With r²SCAN on r²SCAN+rVV10 geometries, we obtain for a Si atom (in Cl3Si; bonded to 3 Cl, and to O of the surface) of the adsorbed product of the step O-H* + Si(nPr)Cl3 → O-SiCl3* + C3H8 on a-SiO2 (4.1 OH/nm²) (adsorbate coverage of 0.69 per nm²) (remark: one small patch, and a learned potential made the glass; the surface is metastable, as it has a lower form; the product may have lower forms) a Q_Bader of Si (ground state) of 3.00 e, a Bader charge on Si in the core-hole state, including the charge of the hole of 2.68 e and a Bader electrons gained by the adsorbate upon core-hole creation (overestimates the charge transfer) of 0.22. Calculations on a surface Si atom (bonded to 3 Si, and to Hf of the adsorbate; 0.1 Å above the adsorbate-free surface's top heavy atom) beside the adsorbed product of the step Si-H* + Hf(OMe)4 → Si-Hf(OMe)3* + MeOH on Si(100)-(2×1), with one H on each dimer atom (coverage 0.85 per nm²) with r²SCAN on r²SCAN+rVV10 geometries (remark: the product may have lower forms) yield a Q_Bader of Si (ground state) of -0.22 e and a Bader charge on Si in the core-hole state, including the charge of the hole of -1.41 e.